DFT results

CaF2 (space group Fm-3m), Sc migration by the vacancy mechanism, fluorite-type, on Ca's site, paired with a vacancy of Ca, charge -1 / HSE06 / energy barrier for three-dimensional migration 2.12 eV / highest TS energy among impurity hops 2.12 eV